DFT results

[optB86b-vdW on r2SCAN geometries] niobium trialuminide in I4/mmm, vacancy-mediated Mn diffusion, Al-site species + V_Al pair, chemical-potential range cut off by elemental precipitation or spontaneous vacancies, stability against other compounds not imposed (remark: the same calculation in r2SCAN missed its lab check; diffusion in real samples may be far faster): diffusion activation energy at the equilibrium vacancy concentration under Nb-rich conditions = 2.87 eV, diffusion activation energy at the equilibrium vacancy concentration under Al-rich conditions = 3.43 eV
[RPBE on r2SCAN geometries] zirconium in P63/mmc, vacancy-mediated La diffusion, substitutional on the Zr site, paired with V_Zr (remark: the same calculation in r2SCAN missed its lab check on differences between solutes): activation energy of diffusion with equilibrium vacancies = 2.46 eV, activation energy for diffusion with a frozen-in vacancy concentration = 0.41 eV
[r²SCAN] nickel monosilicide in Pnma, vacancy-mediated Bi diffusion, at a Si lattice site with a paired Si vacancy, cell axes ordered b < a < c, rich limits bounded by the pure elements or by spontaneously forming vacancies, no competing compounds included (remark: this method missed its lab check; diffusion in real samples may be far faster): diffusion activation energy at the equilibrium vacancy concentration under Ni-rich conditions = 1.46 eV, diffusion activation energy at the equilibrium vacancy concentration under Si-rich conditions = 2.40 eV
[RPBE on r2SCAN geometries] TiN in Fm-3m, Be migration by the vacancy mechanism, on Ti's site, paired with a vacancy of Ti, rich limits set by the pure elements or spontaneous vacancies, ignoring other compounds (remark: the same calculation in r2SCAN missed its lab check; diffusion in real samples may be far faster): diffusion activation energy at the equilibrium vacancy concentration under Ti-rich conditions = 4.41 eV, diffusion activation energy at the equilibrium vacancy concentration under N-rich conditions = 2.65 eV
[r²SCAN] Ni3Si in Pm-3m, La migration by the vacancy mechanism, on Ni's site, paired with a vacancy of Ni, rich limits set by the pure elements or spontaneous vacancies, ignoring other compounds (remark: this method missed its lab check; an upper bound; diffusion in real samples may be far faster): diffusion activation energy at the equilibrium vacancy concentration under Ni-rich conditions = 1.64 eV, diffusion activation energy at the equilibrium vacancy concentration under Si-rich conditions = 1.06 eV
[optB86b-vdW on r2SCAN geometries] tantalum mononitride in P-62m, vacancy-mediated Li diffusion, Ta-site species + V_Ta pair, chemical-potential range cut off by elemental precipitation or spontaneous vacancies, stability against other compounds not imposed (remark: the same calculation in r2SCAN missed its lab check; may not be converged with the cell's size; a structure wasn't relaxed in its final electronic state; diffusion in real samples may be far faster): diffusion activation energy at the equilibrium vacancy concentration under Ta-rich conditions = 7.39 eV, diffusion activation energy at the equilibrium vacancy concentration under N-rich conditions = 4.71 eV
[RPBE on r2SCAN geometries] TaC in Fm-3m, Ir migration by the vacancy mechanism, on Ta's site, paired with a vacancy of Ta, rich limits set by the pure elements or spontaneous vacancies, ignoring other compounds (remark: the same calculation in r2SCAN missed its lab check; diffusion in real samples may be far faster): diffusion activation energy at the equilibrium vacancy concentration under Ta-rich conditions = 6.55 eV, diffusion activation energy at the equilibrium vacancy concentration under C-rich conditions = 6.14 eV
[optB86b-vdW on r2SCAN geometries] AlTi2N in P63/mmc, vacancy-mediated Li diffusion, substitutional on the Al site, paired with V_Al (remark: the same calculation in r2SCAN missed its lab check; diffusion in real samples may be far faster): activation energy for diffusion including the vacancy formation energy relative to bulk aluminum = 3.97 eV
[RPBE on r2SCAN geometries] palladium silicide in P-62m, vacancy-mediated Cr diffusion, Pd-site species + V_Pd pair, chemical-potential range cut off by elemental precipitation or spontaneous vacancies, stability against other compounds not imposed (remark: the same calculation in r2SCAN missed its lab check; diffusion in real samples may be far faster): diffusion activation energy at the equilibrium vacancy concentration under Pd-rich conditions = 2.37 eV, diffusion activation energy at the equilibrium vacancy concentration under Si-rich conditions = 1.37 eV
[r²SCAN] AlSc in Pm-3m, vacancy-mediated Os diffusion, Al-site species + V_Al pair, chemical-potential range cut off by elemental precipitation or spontaneous vacancies, stability against other compounds not imposed (remark: this method missed its lab check; diffusion in real samples may be far faster): diffusion activation energy at the equilibrium vacancy concentration under Sc-rich conditions = 3.31 eV, diffusion activation energy at the equilibrium vacancy concentration under Al-rich conditions = 4.30 eV
[r²SCAN] rhodium aluminide in Pm-3m, vacancy-mediated Sc diffusion, Rh-site species + V_Rh pair, chemical-potential range cut off by elemental precipitation or spontaneous vacancies, stability against other compounds not imposed (remark: this method missed its lab check; may not be converged with the cell's size; an upper bound; diffusion in real samples may be far faster): diffusion activation energy at the equilibrium vacancy concentration under Rh-rich conditions = 5.33 eV, diffusion activation energy at the equilibrium vacancy concentration under Al-rich conditions = 3.55 eV
[optB86b-vdW on r2SCAN geometries] hafnium monocarbide in Fm-3m, vacancy-mediated Si diffusion, C-site species + V_C pair, chemical-potential range cut off by elemental precipitation or spontaneous vacancies, stability against other compounds not imposed (remark: the same calculation in r2SCAN missed its lab check; diffusion in real samples may be far faster): diffusion activation energy at the equilibrium vacancy concentration under Hf-rich conditions = 2.97 eV, diffusion activation energy at the equilibrium vacancy concentration under C-rich conditions = 4.39 eV